Calculations on Na₂BaSrB₂O₆ (space group C2/m) (ordered C2/m structure with 60% unlike-atom pairs) with r²SCAN yield a mean electron mass of 0.55 m_e.
With HSE, we obtain for BaRu2SiP (space group I4mm) (-2% uniaxial strain along [001]) a density of states within about 0.2 eV of the Fermi level of 0.308 states/eV per atom, an energy relative to the unstrained cell of 1.798 meV/atom and a uniaxial stress, positive in tension of -1.450 GPa.